First-principles data

Ba4Nd4Cu4MnTi3O22 in P4mm, tetragonal by r2SCAN+U → density 6.68 g/cm³, energy above competing phases 0 meV/atom
CaTi2SnO6 in Pmc21 by r²SCAN → density 4.87 g/cm³, energy above competing phases 72 meV/atom, cohesive energy 6.11 eV/atom
Ca3LaCr2Ti2O12 in Pm, monoclinic by r²SCAN → density 4.85 g/cm³, energy above competing phases 7 meV/atom, cohesive energy 6.22 eV/atom
MgGa2Se4 in I-4, tetragonal by r²SCAN → density 4.44 g/cm³, energy above competing phases -15 meV/atom, cohesive energy 3.44 eV/atom